Q: What does HSE (33% exact exchange) defect energies in mass action give for Li-doped ZnSe (10^19 cm⁻³) grown at 1000 °C with an anion share of 1?
A: The log₁₀ of the valence-band hole concentration in cm⁻³ is 18.05.

Task: estimate the VASP (PBEsol with hybrid band edges) result for SnO, doped with 10^17 cm⁻³ Tl, grown at 300 °C with anion share 1.
Answer: log₁₀ of the valence-band hole concentration in cm⁻³ 17.00, acceptor energy level 0.0606 eV and solute supersaturation Δμ -0.184 eV

Task: estimate the HSE (33% exact exchange) defect energies in mass action result for Be-doped GaSb (10^20.04 cm⁻³) grown at 700 °C with an anion share of 1.
Answer: log₁₀ of the valence-band hole concentration in cm⁻³ 20.03, log₁₀(solubility/cm⁻³) 20.14 and solute supersaturation Δμ -0.0494 eV

Task: estimate the VASP (PBEsol) result for GaAs, doped with 10^18.1 cm⁻³ Be, grown at 675 °C with anion share 0.8.
Answer: log₁₀ of the valence-band hole concentration in cm⁻³ 18.08, acceptor energy level 0.0202 eV and solute supersaturation Δμ -0.948 eV